First-principles data

According to r2SCAN, H-decorated O vacancy near the interface of amorphous HfO2 on amorphous In2O3 (in the amorphous In2O3, 6.5 Å away from interface 1) (remark: one site in one model; shallow levels aren't counted; the passivant doesn't stay bonded at the defect; a nearby site is lower; a lower state of another sort isn't counted; its depth differs with its charge) has a stable charge state q for any E_F in the a-In2O3 gap of 3 e.